Crystal  Space group  Case  Theory  Remark  Result
Pt4Zn3Al  I4/mmm  -  hybrid DFT (HSE06)  -  frequency of the lowest Γ-point optical mode (negative values denote imaginary frequencies) 70.55 cm⁻¹
Ca2BiI  P4/mmm  -  DFT (r2SCAN)  -  DOS within ~0.2 eV of E_F 0.044 states/eV per atom; isotropic shear modulus μ (Hill approximation) 20.43 GPa; E_VRH 50.56 GPa; elastic constant C11 52.66 GPa; elastic constant C12 26.05 GPa; elastic constant C13 8.84 GPa
Nb2GaC  R-3m  -  HSE12s  -  volume 14.4 Å^3/atom
FePd3Pt5  Imm2  alternating spin-up and spin-down (001) planes  DFT (r2SCAN)  -  mass density 16.78 g/cm³; average nearest-neighbor distance 2.713 Å
RuFeCoGa  F-43m  -  v2-sregTM  -  net spin moment 1.08 Bohr magnetons per atom
Mg4RhPd2Ag  R-3m  -  r²SCAN+rVV10  -  DOS within ~0.2 eV of E_F 0.402 states/eV per atom
Ni5Ag4  I4/mmm  -  PET-OMat-S (machine-learned potential)  without LO-TO splitting  highest-frequency Γ mode without LO–TO splitting 232 cm⁻¹
Au2CuBi  P4/mmm  -  DFT (r2SCAN)  -  volume 19.2 Å^3/atom